Simulation summary

Formula; System; Method; Remark; Result
β-phase Si3N4 (0001) surface with areal densities of 6.0 NH2/nm² and 6.0 NH/nm²; "band of the antisymmetric Si-N stretch of NH bonded to two Si (mixed with the bend of NH bonded to two Si; one mode per cell) at the reacting site before the step N-H* + MoF6 → N-MoF5* + HF, cell area 1.5 nm²"; r2SCAN+rVV10; -; "average interatomic distance in the bonds that stretch 1.709 Å; Cartesian interatomic force constant along the bond 20.4 eV/Å²"
hydroxyl-terminated α-Al2O3(0001) (15.3 μ-OH/nm²); "band of the symmetric Mo-F stretch of F bonded to Mo (mixed with the bend of OH bonded to two Al; one mode per cell) at the reacting site after the step O-H* + O-MoF5* → (O)2MoF4* + HF (earlier: MoF6 binds at O-H and loses F as HF), cell area 1.4 nm²"; PBEsol; the product may have lower forms; average interatomic distance in the bonds that stretch 1.881 Å